Compound & Symmetry & Case & Method & Remark & Magnetization M [μ_B/atom] \\
\hline
Ta3Ni & Pm-3n & on the lattice of Ta3Pd & r²SCAN & - & 0.00 \\
LaCmBr3Cl3 & P-6 & +3% uniaxial strain along [11-20], other dimensions held & r²SCAN & - & 0.88 \\
Ti6IrCo & I4/mmm & +2.25% shear strain between [110] and [001] & PBEsol & - & 0.07 \\
AgSnZnMnSe4 & C2 & spins 120° spiral & r²SCAN & - & 0.00 \\
Ba2FePbO6 & Fm-3m & at 6 GPa & TM & not the ground state & 0.35 \\
TiVCr2N4 & Pmm2 & at 4.5 GPa & HSE06 & doubtful: the run may have ended in a false, metastable or unconverged electronic or spin state & 0.40 \\
MgVO3 & Cmcm & -1% biaxial strain in the (010) plane & PBEsol & - & 0.20 \\
TiIrCoAl & F-43m & - & r²SCAN & - & 0.25 \\